| formula | space group | system | functional | calculated smallest direct gap [eV] |
|---|---|---|---|---|
| Zr2SnS2Se4 | P3m1 | on the lattice of Zr2TiS2Se4 | HSE06+D3(BJ) | 1.483 |
| CdZn3Se3Te | R3m | - | DSH | 1.991 |